With HSE, we obtain for nitrogen vacancy near the Si$_{3}$N$_{4}$/GaN(1$\bar{1}$00) interface (depth 4.4 Å in GaN from interface 2, 4 Ga nearest neighbours) (remark: one site in one model; this method missed its lab check) an isotropic 69Ga hyperfine splitting constant of the atom bearing the most spin density, in the 0 charge state of 931.9 MHz.
Calculations on interstitial H near the interface of SiO2 on GaN(1-100) (2.1 Å into the amorphous SiO2 from interface 1, bonded to 1 O at charge +1, bonded to 1 Ga at charge -1) with HSE (remark: one site in one model; the H stays a proton, with its electrons on the stack's own atoms; this method missed its lab check) yield an isotropic 69Ga hyperfine splitting constant of the atom bearing the most spin density, in the 0 charge state of 4461.8 MHz.
With HSE, we obtain for a single nitrogen vacancy near the interface of fully strained Al$_{0.5}$Ga$_{0.5}$N on (0001)-oriented GaN (0.9-Å depth in GaN relative to interface 2, (000$\bar{1}$) (N-polar) GaN face adjoining Al$_{0.5}$Ga$_{0.5}$N, bonded to 1 Al plus 3 Ga atoms) (remark: one site in one model; this method missed its lab check) an isotropic 69Ga hyperfine splitting constant of the atom bearing the most spin density, in the +2 charge state of 100.3 MHz.
With HSE, we obtain for a (V_O + 2H) defect near the Al$_{2}$O$_{3}$/In$_{0.5}$Ga$_{0.5}$As(001) interface with cation termination of the In$_{0.5}$Ga$_{0.5}$As (d = 0.1 Å into In$_{0.5}$Ga$_{0.5}$As, measured from interface 1 (Al$_{2}$O$_{3}$ on the upper, cation-terminated (001) face of In$_{0.5}$Ga$_{0.5}$As)) (remark: one site in one model; the passivant doesn't stay bonded at the defect; this method missed its lab check) an isotropic 69Ga hyperfine splitting constant of the atom bearing the most spin density, in the +3 charge state of 2220.9 MHz.